Calculated properties

* adsorbate-free Pt(111), surface Pt atom (bonded to 2 H and 9 Pt; 0.1 Å above the adsorbate-free surface's top heavy atom) beside the adsorbed product of the step H2 → H* + H* (H2 dissociates at a bond to H), coverage = 0.94/nm2: r2SCAN ΔSCF on r2SCAN+rVV10 geometries (remark: the program warned about the relaxation's electronic state; the product may have lower forms) core-level Pt 4f7/2 binding energy (from the Fermi level, calibrated to one measured line) 70.99 eV, core-level Pt 4f7/2 binding-energy shift (relative to the substrate's own line) -0.08 eV, initial-state part of the Pt 4f7/2 shift (relative to the substrate's own line) -0.37 eV, final-state (screening) part of the Pt 4f7/2 shift (relative to the substrate's own line) 0.29 eV
* gaseous TiCl4(AsH3), name: (arsine)tetrachlorotitanium: CCSD(T)//ωB97X-D3(BJ) (remark: not checked against measurements; a large triples correction) vertical electron affinity 2.25 eV, adiabatic electron affinity (the anion is in loosely held pieces) 2.84 eV, anion vertical detachment energy (the anion is in loosely held pieces) 3.24 eV
* zinc-doped InAlP₂ (P-4m2) containing 3.4×10²⁰ cm⁻³ of substitutional Zn_In (3.12% of that sublattice), non-SOC calculation, ordered alloy host at its undoped r2SCAN lattice constants, periodic neutral impurity array: LAK on r2SCAN geometries (remark: not checked against measurements) calculated band gap of the undoped host 2.325 eV
* Ta(NtBu)(NEt2)3 adsorbed on Si(111), with one CH3 on each top Si atom, undissociated, 0.65 molecules/nm²: ωB97M-V//r2SCAN+rVV10 (remark: not checked against measurements) adsorption energy (negative if bound) -0.94 eV
* fluorinated bixbyite Y2O3(111), with 9.3 F per nm², etch step *YF2 + HF(g) → *YF2-F + H (on 1 O) (HF splitting its H-F bond), at a site with one Y that starts bonded to O at 2.20, O at 2.22, O at 2.28, O at 2.33, F at 2.29 and F at 2.38 Å, 1.94 nm² cell: RPBE//r2SCAN+rVV10 (remark: not checked against measurements; the surface has many forms, and lower ones may exist) adsorption energy before reaction (negative if bound) -0.46 eV, reaction energy (from the separated reactants to the product) -1.01 eV
* hydroxylated (1̄11) surface of monoclinic ZrO₂, with 4.5 bridging OH per square nanometre, ordered monolayer of the aminosilane C14H16F17NSi (O-H* + R-SiMe2(NMe2) → O-SiMe2R* + HNMe2, R = 1H,1H,2H,2H-perfluorodecyl), packing density 2.25 molecules/nm², 1 per supercell: rev-vdW-DF2 (remark: this kind of calculation missed its lab check) monolayer thickness (from the uncoated surface's top atom to the molecules', not counting H) 11.3 Å
* β-gallium oxide, defect pair of Ca incorporated on the Ga sublattice and In incorporated on the Ga sublattice (Ca(Ga)–In(Ga)), charge 0, spin 1/2, on the Ga site with 6 O at a mean 2.00 Å and the Ga site with 6 O at a mean 2.00 Å, about C1 symmetry, nucleus: O with 2 Ga at 1.90 to 2.06 Å and 1 Ca at 2.32 Å, with the most spin: DD-PBE0 on HSE06 geometries isotropic ¹⁷O hyperfine coupling a -56.2 MHz, axial ¹⁷O hyperfine coupling b (A∥ = a + 2b) -128 MHz, quadrupole coupling eQVzz/h of ¹⁷O -14.4 MHz, net spin on the atom (in its Voronoi cell) 0.863 electrons
* amorphous Ga-Zn oxide (Ga:Zn = 1:1), O atom (bonded to 2 Ga and 1 Zn; 2.89 Å from the defect) at interstitial H (charge +1; as a hydroxyl; nearest metals Ga at 2.4 Å, Ga at 2.5 Å, Ga at 2.6 Å, Zn at 2.9 Å and Zn at 3.1 Å): DFT-r2SCAN (remark: not checked against measurements; a learned potential made the glass; includes a lasting rearrangement of the glass; without the cell's charged background, about 0.2 eV higher per unit of positive charge; with the core hole its sign may differ) initial-state O 1s binding-energy shift (relative to its element's mean in the defect-free film) 0.21 eV, initial-state O 1s binding-energy shift (relative to the same atom without the defect) -0.21 eV
* substitutional Y on the Ta site in amorphous Cu₅₀Ta₅₀, arithmetic mean over sites: RPBE on r2SCAN geometries (remark: not checked against measurements; a learned potential made the glass; only 2 sites gave a value) substitution energy (against bulk Y and bulk Ta) 0.84 eV
* freestanding (100)-oriented nonpolar Pbcn Hf₀.₅Zr₀.₅O₂ thin film with a thickness of 8 cation layers, 4.9 x 5.7 x 5.2 Å reference cell for hkl, interleaved Hf and Zr planes, uncovered surfaces: PBEsol on r2SCAN+rVV10 geometries (remark: not checked against measurements; it may have no barrier to the lower form; only metastable) surface energy (mean of both faces) 1.86 J/m2, energy relative to the bulk monoclinic (P21/c) phase 576.1 meV per cation, magnitude of the difference between its faces' vacuum levels 0.00 eV
* a free-standing (111) film of 2 cation layers cut from non-polar orthorhombic (Pbcn) HfO2, indexed on a 4.9 × 5.7 × 5.2 Å cell, bare: r2SCAN+rVV10 (remark: not checked against measurements; it may have no barrier to the lower form; only metastable) surface energy (mean of both faces) 1.67 J/m2, energy relative to the bulk monoclinic (P21/c) phase 1373.5 meV per cation, energy above the lowest structure found for this film 74 meV per cation, magnitude of the difference between its faces' vacuum levels 0.00 eV
* wet-chemical Si-Ge bond oxidation in SiGe (Si(OH)₃-GeH₃ cluster) by aqueous H₂O₂ containing HF, nonconcerted oxidation, 3 additional explicit H₂O, 1 M preformed etchant complex: LC-ωPBE-D3(BJ)/SMD//B3LYP-D4 (remark: this method missed its lab check; in ωB97M-V/SMD it lies below a neighboring minimum, so is no barrier from that side) Gibbs energy of the first transition state relative to the separated reactants (Si-O forms and H transfer, 25 °C) 66.5 kJ/mol
* single-layer SnS-type SnSiTe₂ with upper Si/Te and lower Sn/Te atoms, polar input structure, geometry optimized: r2SCAN+rVV10 (remark: not checked against measurements; another form is lower than the polar one) lattice constant along the armchair axis 4.687 Å, lattice constant along the zigzag axis 4.237 Å, thickness between its outer atomic planes 2.85 Å, polar displacement of the metals along the armchair axis 0.413 Å, in-plane 2D polarization 390 pC/m, electrostatic potential step (vacuum above minus below) -0.537 V
* bare Cu(100) substrate, ordered monolayer of the carboxylic acid C12H22O2 (R-COOH → RCOO* + ½ H2, R = undec-10-enyl), packing density 4.51 molecules/nm², 2 per supercell: optB88-vdW on rev-vdW-DF2 geometries (remark: this kind of calculation missed its lab check; such changes were mostly too negative; noisy by about 0.05 eV) change in work function on coating -0.38 eV
* the reaction Ir(EtCp)(chd)* → Ir(EtCp)* + chd* on Ir(211) precovered with 1.6 (EtCp) per nm², 1.82 nm² cell, chd: 1,3-cyclohexadiene: harmonic transition-state theory on RPBE//rev-vdW-DF2 (remark: an adsorbate's ring lies on the surface, and has nearly left its metal; may be too fast, as any rise to the separated fragments isn't counted; the reactant is unbound in this method, so this means little) log10 of the forward rate constant in s⁻¹ (200 °C) 10.4, log10 of the forward rate constant in s⁻¹ (300 °C) 11.1, log10 of the forward rate constant in s⁻¹ (400 °C) 11.5
* antipolar Pbca-Hf₀.₅Zr₀.₅O₂ with 3.12% of the host cations replaced by strontium and 1.56% of the oxygen sites left vacant to compensate, epitaxially strained to the (001) plane of the polar phase at +3% biaxial strain, in its own lowest-energy orientation, single Zr₁₆Hf₁₅SrO₆₃ SQS: HSE06 on r2SCAN+rVV10 geometries (remark: not checked against measurements) highest filled level relative to the polar Pca21 film's (aligned at the anions) -0.16 eV, lowest empty level relative to the polar Pca21 film's (aligned at the anions) 0.34 eV
* α-alumina, N at an interstitial site (Nᵢ), total magnetization (μB): 0 for q = +3, 1 for q = +2: HISS (remark: the same atoms are lower as another defect; such values missed their lab check) relaxation energy (charge +3, from the geometry of charge +2) 2.77 eV, Huang Rhys factor (charge +3, from the geometry of charge +2) 32, effective phonon energy (charge +3, along the +3/+2 configuration coordinate) 83 meV, relaxation energy (charge +2, from the geometry of charge +3) 6.44 eV, Huang Rhys factor (charge +2, from the geometry of charge +3) 130, effective phonon energy (charge +2, along the +3/+2 configuration coordinate) 49 meV
* a Si dangling bond (backed by two O and one Si) near the interface of SiO2 on Si(111), 1.4 Å into the amorphous SiO2 from interface 1, total charge +1, reaction: Si-H + H in a bond of the channel → bare Si + H2: HISS + transition-state theory with a kT/h prefactor (remark: one path at one site in one model; the reactants have a lower arrangement; the same calculation in HSE06 missed its lab check) log10 of the zero-point-corrected forward rate per second (at 125 °C) -4.1, log10 of the zero-point-corrected forward rate per second (at 400 °C) 3.1
* reaction Mo((CH3)3CN)2(N(CH3)2)2* + H* → Mo((CH3)3CN)2(N(CH3)2)* + HN(CH3)2* on Si-terminated tetragonal MoSi2(112) precovered with 4.8 H per nm², lateral cell area: 1.65 nm²: harmonic transition-state theory on optB88-vdW//rev-vdW-DF2 (remark: the same calculation in rev-vdW-DF2 missed its lab check on clean surfaces' barriers; the surface itself rearranges; may be too fast, as any rise to the separated fragments isn't counted) log10 of the forward rate constant in s⁻¹ (200 °C, per site at unit coverages) 3.5, log10 of the forward rate constant in s⁻¹ (300 °C, per site at unit coverages) 5.4, log10 of the forward rate constant in s⁻¹ (400 °C, per site at unit coverages) 6.7
* bare Ru(0001), O atom (bonded to H and P; one of 2 alike) of intact adsorbed BuPO3H2, coverage 0.63 per nm²: RPBE ΔSCF on r2SCAN+rVV10 geometries (remark: its lab check passed, but had no case like this) core-level O 1s binding energy (from the Fermi level, calibrated to one measured line) 532.87 eV
* pristine TiN (100) facet, intact adsorbed GaCl3, coverage = 0.86/nm2: r2SCAN on r2SCAN+rVV10 geometries (remark: partly dissociated, with a bond stretched by over 18%; at best metastable, as a reacted form is lower) work function with the adsorbate 4.33 eV
* TaN/o-Hf₀.₅Zr₀.₅O₂/TaN stack in short circuit ((001)-oriented Pca2_1 film, Ta-terminated (111) electrodes), 8 cation planes thick, ordered alloy, rock-salt TaN strained to fit the film, abrupt single-domain model, polarization counted from cubic fluorite, with 1/2 F added for each outermost cation at its top interface, polarized toward the top interface, at the interface that the polarization points toward: r2SCAN+rVV10 (remark: not checked against measurements; an electrode reconstructed; the film reconstructed here) distance from the film's outermost cations to the electrode's first plane 2.82 Å, buckling of the electrode's first plane 0.30 Å, Bader charge of the nearer half of the electrode 4.01 e/nm², mean Bader charge of the film's outermost F -0.82 e, mean Bader charge of the film's outermost O -1.29 e, greatest height of the film's F beyond its outermost cations 0.61 Å
* gaseous AgCl(CNMe), name: chloro(methyl isocyanide)silver: G0W0@ωB97X-D3(BJ)//ωB97X-D3(BJ) (remark: not checked against measurements) binding energy of occupied level 7 (counted from the highest, with levels of like energy grouped) 16.0 eV, binding energy of occupied level 8 (counted from the highest, with levels of like energy grouped) 17.9 eV, binding energy of occupied level 9 (counted from the highest, with levels of like energy grouped) 19.9 eV, binding energy of occupied level 10 (counted from the highest, with levels of like energy grouped) 22.2 eV, binding energy of occupied level 11 (counted from the highest, with levels of like energy grouped) 26.4 eV, binding energy of occupied level 12 (counted from the highest, with levels of like energy grouped) 31.6 eV
* α-beryllium oxide, defect pair of B incorporated on the Be sublattice and H at an interstitial site (B(Be)–Hᵢ), charge 0, Cs symmetry, local vibrational mode: the highest of 3, mainly a stretch of B-H: PBEsol at r2SCAN's lattice harmonic wavenumber 2861 cm-1